Computed values

Within SCAN, tin replacing indium (site 2 of 2) in In2Ga3AlN6 (Cm, monoclinic) (on 1 of 6 sublattice sites) is found to have a theoretical widest gap near the Fermi level of 1.395 eV and a theoretical gap between filled and empty levels of 0.000 eV.
Within HSE06@PBE, the (010) surface of PbSO3 (P21/m) (5.3 Å film) is found to have a theoretical band gap of 4.39 eV.
A nanosheet of AsSbSeTe2 (R3m, rhombohedral) (2 ML) was studied in PBE+D3(BJ), where its mean distance to the nearest neighbour equals 2.882 Å, its height between the outermost atoms equals 16.47 Å and its mean spacing of the layers equals 9.649 Å.
Within HSE, a neutral Si vacancy (next to 1 Ge and 3 Sn) in Si2GeSn (P3m1) (36-atom cell) is found to have a theoretical gap between filled and empty levels of 0.000 eV and a largest spin moment on one atom of 0.002 μB.
Within GGA-PBEsol, Na3LiNb4O12 (R3) is found to have an energy of mixing from LiNbO3 and NaNbO3 in the R3c structure of 12.16 meV/atom.
Sulfur replacing nitrogen (site 3 of 3) in HfTi4N5 (R-3m, rhombohedral) (dopant: S, 5%) was studied in r²SCAN, where its lattice constant a equals 3.067 Å, its lattice constant c equals 37.53 Å, its mean distance from the doped site to its 6 nearest neighbours equals 2.381 Å and its change in volume per atom equals 2.649 %.
Within HSE06@PBE, SnPbGe2Bi4Te10 (P1) is found to have a theoretical band gap of 0.37 eV.
Silver replacing germanium (site 2 of 3) in germanium dioxide (C2, monoclinic) (on 1 of 8 sublattice sites) was studied in GGA-PBE, where its net spin moment of the cell equals 1 μB and its largest spin moment on one atom equals 0.184 μB.
hafnium oxide (100) (Pca21, orthorhombic) (10.4 Å slab) was studied in rSCAN (remark: doubtful: it includes the strain energy of another functional's geometry), where its surface energy equals 1.59 J/m2.
The (010) surface of TiWAsP (Imm2) (5.0 Å film) was studied in GGA-PBEsol, where its density of states within about 0.2 eV of the Fermi level equals 0.654 states/eV per atom.
Sulfur replacing nitrogen (site 4 of 6) in Al3B5N8 (Cm, monoclinic) (on 1 of 16 sublattice sites) was studied in DFT-LDA, where its net spin moment of the cell equals 0.940 μB and its largest spin moment on one atom equals 0.441 μB.
A sheet of monoclinic InSe (C2/m) (2 layers) was studied in PET-OMat-S+D3(BJ) (machine-learned potential), where its cleavage energy equals 0.50 J/m2.
2H-silicon carbide (10-10) (P63mc, hexagonal) (16.1 Å film with H-terminated surfaces) was studied in r²SCAN, where its theoretical band gap equals 2.91 eV. Experimentally, bulk SiC (2H, P63mc) has a band gap of 3.2 eV.
Within vdW-DF-cx, RhCo (11-20) (P-6m2, hexagonal) (6.5 Å slab) is found to have a net magnetic moment of 1.21 μB/atom.
Within HSE, Cs2AgBiF6 (Fm-3m, cubic) is found to have a theoretical widest gap near the Fermi level of 4.264 eV and a theoretical gap between filled and empty levels of 4.264 eV.
S substituting for Cl (site 4 of 4) in HfTiCl8 (P2) (1 in 24) was studied in PBE+D3(BJ), where its net spin moment of the cell equals 1 μB and its largest spin moment on one atom equals 0.499 μB.
Within PBE+D3(BJ), WMoSe3Te (P3m1) is found to have a theoretical widest gap near the Fermi level of 0.628 eV and a theoretical gap between filled and empty levels of 0.628 eV.
Within PW91, neutral antisite indium on the gallium sublattice in In3GaP4 (P-43m, cubic) (vs. pure elements, 32 atoms/cell) (remark: doubtful: it includes the strain energy of another functional's geometry) is found to have a formation energy of 0.48 eV.
Within PBEsol+D3(BJ), SnGe (11-20) (P3m1, trigonal) (8.6 Å film with H-terminated surfaces) is found to have an ionization energy of 4.49 eV.
Within GGA-PBEsol, InAl2BP4 (11-20) (P3m1, trigonal) (3.8 Å slab) is found to have an ionization energy of 5.20 eV.
A neutral hafnium monovacancy in C15 HfZn2 (Fd-3m, cubic) (24 atoms/cell) was studied in revTPSS (remark: doubtful), where its density of states within about 0.4 eV of the Fermi level equals 0.708 states/eV per atom.
Vanadium replacing molybdenum in TiMoTe4 (P-6m2, hexagonal) (on 1 of 4 sublattice sites) was studied in GGA-PBEsol, where its density of states within about 0.4 eV of the Fermi level equals 0.562 states/eV per atom.
Within r²SCAN, arsenic replacing tin (site 3 of 4) in GeSn4 (C2/m, monoclinic) (on 1 of 24 sublattice sites) is found to have a density of states within about 0.4 eV of the Fermi level of 0.131 states/eV per atom.
Within GGA-PBE, RhCoAl2 (P4/mmm, tetragonal) is found to have a density of states within about 0.2 eV of the Fermi level of 0.339 states/eV per atom, a mean Fermi velocity of 3.714 10⁵ m/s, a spin polarisation near the Fermi level of 30.92 % and a largest spin moment on one atom of 0.308 μB.